Calculated properties

We ran HSE06 on Hf on the Zr site complexed with C on the O site in monoclinic ZrO2 in P21/c, #14 (charge +3, spin 1/2, on the O site with 3 Zr at a mean 2.09 Å, about C1 symmetry, nucleus: O with 3 Zr at 2.14 to 2.20 Å and 1 Hf at 2.30 Å, 2.54 Å from the atom with the most spin) and found that its principal ¹⁷O hyperfine value (smallest in size) is -9.81 MHz, its principal ¹⁷O hyperfine value (middle in size) is -10.0 MHz, its principal ¹⁷O hyperfine value (largest in size) is -19.2 MHz and its core-polarization part of the isotropic ¹⁷O hyperfine coupling is 1.99 MHz.
We ran r2SCAN ΔSCF on r2SCAN+rVV10 geometries on an O atom (bonded to O, and to As of the surface) of intact adsorbed O2 on bare In0.5Ga0.5As(110) (coverage 0.69 per nm²) (remark: not checked against measurements; the alloy is an ordered stand-in; a bond of the surface opens) and found that its initial-state part of the O 1s shift (relative to O bonded to 2 H in gaseous H2O) is 1.83 eV.
When the band of the antisymmetric deformation of CH3 bonded to N (2 modes per cell) at the reacting site after the step O-HfCl3* + MeNH2 → O-HfCl2(NHMe)* + HCl (earlier: HfCl4 binds at O-H and loses Cl as HCl) on (101) surface of α-cristobalite SiO2 with 4.9 Q³ silanols/nm² (A_cell = 1.6 nm²) is calculated with rev-vdW-DF2 (remark: such values missed their lab check in r2SCAN+rVV10; the product may have lower forms), the harmonic wavenumber (intensity-weighted mean) is 1449 cm-1.
We ran r2SCAN on Ni on the B site in Al7BN8 in Cm, #8 (chemically ordered alloy) and found that its distance from the Ni atom to its nearest neighbour, N (charge +1) is 1.90 Å, its displacement of the Ni atom from the lattice site (charge +1) is 0.09 Å, its distance from the Ni atom to its nearest neighbour, N (charge 0) is 1.94 Å, its displacement of the Ni atom from the lattice site (charge 0) is 0.07 Å, its distance from the Ni atom to its nearest neighbour, N (charge -1) is 2.03 Å and its displacement of the Ni atom from the lattice site (charge -1) is 0.13 Å.
When a neutral Zn atom on Ga's site in clean GaAs(110), strained by +3.0% in its plane (1.44 nm² cell) is calculated with RPBE//r2SCAN+rVV10 (remark: r2SCAN+rVV10 missed its lab check), the segregation energy from the sixth atomic layer to the top atomic layer (negative if favourable) is -0.13 eV, the segregation energy from the sixth atomic layer to the second atomic layer (negative if favourable) is 0.01 eV, the segregation energy from the sixth atomic layer to the third atomic layer (negative if favourable) is -0.02 eV and the segregation energy from the sixth atomic layer to the fourth atomic layer (negative if favourable) is -0.01 eV.
When the gas-phase dissociative ionization e⁻ + ZrCl3(dmae) → ZrCl2(dmae)⁺ + Cl + 2 e⁻ (dmae: 2-dimethylaminoethoxo) is calculated with B2GP-PLYP-D3(BJ)//ωB97X-D3(BJ) (remark: not checked against measurements), the thermochemical threshold energy at 0 K is 10.60 eV.
We ran PBEsol ΔSCF on r2SCAN geometries on an added N atom (bonded to 3 Al at 1.81 to 1.90 Å and 1 Ti at 2.06 Å; 2.1 Å into the amorphous Al2O3 from the electrode's outer plane) at N on O's site (2.1 Å into the amorphous Al2O3 from the electrode's outer plane) in a stack of amorphous Al2O3 capacitor with TiN(001) electrodes (remark: atoms' shifts narrowly missed their lab check; one small model of the interface; the stack has a lower, rebuilt form) and found that its core-level N 1s binding energy (from the Fermi level, calibrated to one measured line) is 396.53 eV, its core-level N 1s binding-energy shift (relative to the mean line inside the electrode without the defect) is -0.83 eV, its initial-state part of the N 1s shift (relative to the mean line inside the electrode without the defect) is -1.80 eV and its final-state (screening) part of the N 1s shift (relative to the mean line inside the electrode without the defect) is 0.97 eV.
When Mn on the Ga site complexed with B on the Ga site in wurtzite GaN (charge -1, spin 5/2, about C1 symmetry, nucleus: Ga with 4 N at 1.91 to 1.96 Å, 3.17 Å from the atom with the most spin, mean of 2 alike) is calculated with DD-PBE0 on HSE06 geometries, the quadrupole coupling eQVzz/h of ⁶⁹Ga is -11.0 MHz and the net spin on the atom (in its Voronoi cell) is 0.008 electrons.
We ran rev-vdW-DF2 on the reaction HCOOH* → HCO* + OH* on Ru(10-15) precovered with 2.2 tmm per nm² (1.35 nm² cell, tmm: trimethylenemethane) (remark: this method missed its lab check on clean surfaces' barriers; the layer has a lower arrangement that the search missed; counts from the reactant's rearranged layer; the search may have missed a lower arrangement of the layer) and found that its energy of the transition state less that on the clean surface, both relative to the gas is 0.15 eV.
When a C atom (in C14H17Ru; bonded to 2 C and Ru, and to Ru of the surface) of reacted Ru(EtCp)2 (split into C14H17Ru (on Al and Ru) and H (on Ru)) on clean RuAl(110) (areal coverage of 1.00 per square nanometer) is calculated with RPBE ΔSCF on r2SCAN+rVV10 geometries (remark: not checked against measurements; other products may be lower), the core-level C 1s binding-energy shift (relative to C bonded to H, 2 C and Ru in gaseous Ru(EtCp)2, the higher in binding energy of 2 such, after adding the adsorbate-free surface's work function) is -0.84 eV.
When an O atom (bonded to 5 Zn; 2.80 Å from the defect) at an O vacancy with one H 2.9 Å away (charge -1; as H on metal; the missing O was bonded to 4 Zn; the metals nearest to the vacant site are Zn at 1.5 Å, Zn at 1.6 Å, Zn at 1.8 Å, Zn at 2.3 Å and Zn at 3.2 Å) in a-In-Zn-O (cation ratio In:Zn = 1:2) is calculated with LAK on r2SCAN geometries (remark: such values missed their lab check; a learned potential made the glass; it may ionize in a larger cell; metals trap two of the electrons, and in HSE06 such forms are almost never as stable as charge +1), the quadrupole coupling C_Q of ¹⁷O is -1.72 MHz.
We ran r2SCAN+rVV10//rev-vdW-DF2 on cyclo[C(CH2)CCHCHCH]* + * → cyclo[C(CH2)CCCHCH]* + H* on Al-terminated ZrAl3(110) in the D0_23 structure (remark: not checked against measurements) and found that its reaction energy (each species adsorbed separately) is -0.24 eV.
We ran ωB97M-V/C-PCM//B3LYP-D4 with no outer waters and a literature proton hydration energy on the ionization equilibrium [Fe(C2H7O7P2)(H2O)5]⁺ ⇌ H⁺ + [Fe(C2H6O7P2)(H2O)4] + H2O in aqueous media (ligand, in any protonation state: 1-hydroxyethane-1,1-diphosphonate) (remark: the same calculation in ωB97M-V/SMD missed its lab check) and found that its pKa at 25 °C is -6.1.
When Ca on the Al site complexed with Ca on the Al site in 2H-AlN (charge 0, spin 1, about C1 symmetry, nucleus: Al with 4 N at 1.85 to 1.95 Å, 4.93 Å from the atom with the most spin) is calculated with HSE06 (remark: the isotropic part lacks core polarization), the isotropic ²⁷Al hyperfine coupling a is -10.2 MHz and the axial ²⁷Al hyperfine coupling b (A∥ = a + 2b) is 0.46 MHz.
When W randomly substituted for Ta in Ta in Im-3m, #229 (N_defects/N_sites = 6.0/100, static ions, directional average) is calculated with LDA + Kubo-Greenwood on PBEsol geometries, the residual resistivity is 3.2 μΩ cm and the residual resistivity per defect concentration is 0.53 μΩ cm per % of sites.
When Mg on the Si site complexed with Mg on the Si site in 4H-SiC (hk configuration on the Si sublattice, M = 3 μB (q = -1) and 2 μB (q = -2), metastable geometry in the -2 charge state) is calculated with r2SCAN (remark: the spin is unsure; the pair isn't bound at some charges), the mass-weighted displacement ΔQ between the charge states (-1/-2) is 0.71 amu^½ Å and the largest displacement of an atom between the charge states (-1/-2) is 0.07 Å.
We ran PBEsol on Ce-substituted Pca2₁ Hf0.5Zr0.5O2, 12.5% of cation sites (biaxially strained (+2%) (111) film, single Hf14Zr14Ce4O64 SQS, coherent polarization reversal, O-crossing path through Pbcm (cation planes traversed)) (remark: the same calculation in r2SCAN+rVV10 missed its lab check; real films switch at far lower fields) and found that its intrinsic coercive field from the path's steepest slope (forward) is 15.3 MV/cm and its intrinsic coercive field from the path's steepest slope (backward) is 15.7 MV/cm.
We ran LDA on rocksalt-structured ZnO with 4.17% of its cation sites taken by Li and 4.17% by Y (zero stress, one Zn44Li2Y2O48 special quasirandom structure (SQS)) (remark: not checked against measurements) and found that its lattice constant a is 4.236 Å.
When polar orthorhombic (Pca21) Hf0.5Zr0.5O2 with La on 6.25% of the cation sites and H on 3.12% of the anion sites (fully relaxed (zero stress), one Hf15Zr15La2O62H2 SQS realization, single ferroelectric domain, Voigt axes 1 ∥ long lattice vector and 3 ∥ P counted from fluorite) is calculated with r2SCAN (remark: not checked against measurements), the elastic constant C44 is 88 GPa, the elastic constant C55 is 80 GPa and the elastic constant C66 is 115 GPa.
We ran rev-vdW-DF2 on the band of the antisymmetric C-H stretch of CH3 bonded to N (mixed with the C-H stretch of CH3 bonded to N; the lower in wavenumber of 2 such; 2 modes per cell) at the reacting site after the step HfCp(NMe2)3 → Hf(C5H5)(NMe2)2* + NMe2* on p(2×2) asymmetric-dimer phase of bare Si(100) (A_cell = 1.2 nm²) (remark: the product may have lower forms) and found that its harmonic wavenumber (intensity-weighted mean) is 2904 cm-1.
When antisite B on the N sublattice in BN in F-43m, #216 (net magnetization 0 μB (q = +2), 1 μB (q = +1)) is calculated with DD-r2SCAN (remark: the spin is unsure), the mass-weighted displacement ΔQ between the charge states (+2/+1) is 0.93 amu^½ Å and the largest displacement of an atom between the charge states (+2/+1) is 0.21 Å.
When thermal AB-cycle ALD of Mo5Si3 (A = MoF5, B = SiH2Cl2) on Si-terminated Mo5Si3(110) (doses: 10 Pa for 2 s then 100 Pa for 10 s, with 5 s purges) is calculated with a mean-field microkinetic model on RPBE//rev-vdW-DF2 (worse than guessing on published processes) (remark: this model missed its lab check; growth from the precursor alone may be false; some by-products' volatility is assumed; saturation is unsure, as dense layers rebuild the surface; no growth of Mo5Si3, with solid MoCl2 favoured; that may be false, as this functional puts deposition too far uphill), the net Mo growth per cycle (100 °C) is 0.00 atoms/nm², the net Si growth per cycle (100 °C) is 0.00 atoms/nm², the net Mo growth per cycle (200 °C) is 0.00 atoms/nm² and the net Si growth per cycle (200 °C) is 0.00 atoms/nm².
We ran RPBE on diffusion of the pair of substitutional S and a vacancy on Si sites in bulk NiSi2 (remark: the same calculation in r2SCAN missed its lab check) and found that its migration barrier is 1.36 eV.
We ran r2SCAN+rVV10//rev-vdW-DF2 on bond scission in HCOOH* to give HCO* and OH* on Mo(110) with a pre-existing CH2CHCHCH2 adlayer of density 1.8 nm⁻² (lateral cell area: 1.12 nm²) (remark: the same calculation in rev-vdW-DF2 missed its lab check on clean surfaces' barriers; the layer has a lower arrangement that the search missed; any barrier to entering the layer is left out) and found that its energy of the transition state relative to the gas-phase reactant is -1.64 eV.